Relaxed structures from a DFT study of the reaction CH3OH* → CH3O* + H* on Ir(211) precovered with 1.6 acac per nm²

They can include metastable forms and reference structures, such as a clean host or a free molecule. Learned potentials proposed many of the starting structures, and made any amorphous part.

A slab (C15H21Ir120O6), relaxed in rev-vdW-DF2 with the first 60 atoms held:
162
Lattice="13.643 0 0 -2.7286 13.3674 0 0 0 27.5" pbc="T T F"
Ir 6.822 0 6
Ir -0.273 1.337 6
Ir 6.276 2.674 6
Ir -0.819 4.01 6
Ir 5.73 5.347 6
Ir -1.364 6.684 6
Ir 5.184 8.02 6
Ir -1.91 9.357 6
Ir 4.639 10.694 6
Ir -2.456 12.031 6
Ir 2.183 0.446 6.788
Ir 8.732 1.782 6.788
Ir 1.637 3.119 6.788
Ir 8.186 4.456 6.788
Ir 1.091 5.792 6.788
Ir 7.64 7.129 6.788
Ir 0.546 8.466 6.788
Ir 7.094 9.803 6.788
Ir 0 11.139 6.788
Ir 6.549 12.476 6.788
Ir 11.187 0.891 7.575
Ir 4.093 2.228 7.575
Ir 10.642 3.565 7.575
Ir 3.547 4.901 7.575
Ir 10.096 6.238 7.575
Ir 3.002 7.575 7.575
Ir 9.55 8.912 7.575
Ir 2.456 10.248 7.575
Ir 9.004 11.585 7.575
Ir 1.91 12.922 7.575
Ir 0 0 8.363
Ir 6.549 1.337 8.363
Ir -0.546 2.674 8.363
Ir 6.003 4.01 8.363
Ir -1.091 5.347 8.363
Ir 5.457 6.684 8.363
Ir -1.637 8.02 8.363
Ir 4.912 9.357 8.363
Ir -2.183 10.694 8.363
Ir 4.366 12.031 8.363
Ir 9.004 0.446 9.151
Ir 1.91 1.782 9.151
Ir 8.459 3.119 9.151
Ir 1.364 4.456 9.151
Ir 7.913 5.792 9.151
Ir 0.819 7.129 9.151
Ir 7.367 8.466 9.151
Ir 0.273 9.803 9.151
Ir 6.822 11.139 9.151
Ir -0.273 12.476 9.151
Ir 4.366 0.891 9.938
Ir 10.914 2.228 9.938
Ir 3.82 3.565 9.938
Ir 10.369 4.901 9.938
Ir 3.274 6.238 9.938
Ir 9.823 7.575 9.938
Ir 2.729 8.912 9.938
Ir 9.277 10.248 9.938
Ir 2.183 11.585 9.938
Ir 8.732 12.922 9.938
Ir 6.796 -0.001 10.714
Ir 13.342 1.331 10.718
Ir 6.242 2.666 10.717
Ir 12.794 4.002 10.717
Ir 5.701 5.345 10.717
Ir 12.255 6.68 10.712
Ir 5.156 8.016 10.716
Ir 11.708 9.357 10.716
Ir 4.601 10.684 10.719
Ir 11.158 12.031 10.726
Ir 1.608 3.113 11.447
Ir 2.158 0.445 11.459
Ir 8.706 1.783 11.456
Ir 8.147 4.45 11.455
Ir 1.062 5.791 11.457
Ir 7.616 7.129 11.452
Ir 0.526 8.466 11.451
Ir 7.058 9.795 11.458
Ir -0.025 11.136 11.457
Ir 6.513 12.465 11.461
Ir 11.194 0.887 12.257
Ir 4.096 2.23 12.327
Ir 10.647 3.599 12.297
Ir 3.549 4.896 12.266
Ir 10.094 6.242 12.259
Ir 3.006 7.578 12.301
Ir 9.556 8.911 12.296
Ir 9.021 11.547 12.302
Ir 1.922 12.926 12.28
Ir 2.459 10.245 12.353
Ir 0.004 0.004 13.15
Ir 6.566 1.339 13.11
Ir 13.091 2.669 13.138
Ir 6.007 4.002 13.12
Ir -1.084 5.348 13.13
Ir 5.473 6.683 13.121
Ir 11.999 8.02 13.103
Ir 4.908 9.36 13.136
Ir -2.17 10.69 13.137
Ir 4.365 12.028 13.086
Ir -0.301 12.466 13.747
Ir 8.984 0.441 13.775
Ir 1.879 1.8 13.778
Ir 8.469 3.13 13.791
Ir 1.317 4.431 13.759
Ir 7.877 5.771 13.763
Ir 0.755 7.146 13.765
Ir 7.307 8.479 13.768
Ir 0.261 9.798 13.776
Ir 6.808 11.141 13.784
Ir 10.826 2.177 14.503
Ir 3.186 6.21 14.539
Ir 9.735 7.552 14.533
Ir 8.628 12.929 14.501
Ir 4.296 0.892 14.577
Ir 3.717 3.564 14.571
Ir 10.296 4.887 14.585
Ir 2.663 8.871 14.565
Ir 9.21 10.243 14.558
Ir 2.084 11.559 14.651
O 3.693 12.089 16.008
H 6.133 6.021 16.297
H -0.935 7.454 16.285
O 4.16 4.245 16.424
C 4.038 5.604 16.409
O 10.773 5.636 16.397
C 10.62 6.99 16.388
O 1.058 12.041 16.394
C 5.167 0.685 16.524
C 3.859 0.005 16.557
H 8.052 1.107 16.637
C 2.666 6.148 16.587
C 9.233 7.498 16.586
O 2.611 8.559 16.634
O 9.153 9.909 16.63
C 3.628 13.226 16.56
H 5.148 7.422 16.806
H 11.694 8.833 16.791
H 1.767 0.326 16.908
H 1.941 5.379 16.887
C 5.263 6.332 16.896
H 8.542 6.708 16.908
C 11.827 7.746 16.878
H 5.235 1.651 17.033
C 2.422 7.45 17.211
C 8.953 8.795 17.196
C 7.573 0.342 17.279
C 2.731 0.595 17.362
H 2.813 1.689 17.416
H 5.559 12.891 17.422
H 12.008 7.481 17.935
H 5.449 6.061 17.952
H 7.318 0.823 18.234
H 2.761 0.175 18.383
H 7.29 8.49 18.482
H 0.86 7.063 18.602
C 1.88 7.485 18.607
C 8.339 8.824 18.563
H 1.838 8.516 18.978
H 8.353 9.842 18.97
H 8.848 8.126 19.244
H 2.481 6.854 19.279
